Computed values

With r2SCAN+rVV10, we obtain for lanthanum bismuth rhodium telluride (La$_2$Bi$_3$RhTe$_9$) [P31m] a shear modulus of 12 GPa and a Young's modulus of 32 GPa.

With r²SCAN, we obtain for ScHfSi4 [Amm2] a shear modulus of 90 GPa and a Young's modulus of 214 GPa.

With r²SCAN, we obtain for Ag2CdSiS4 [Pc] a shear modulus of 16 GPa and a Young's modulus of 44 GPa.

With r²SCAN, we obtain for spinel CdCr$_2$Se$_4$ a shear modulus of 28 GPa and a Young's modulus of 75 GPa.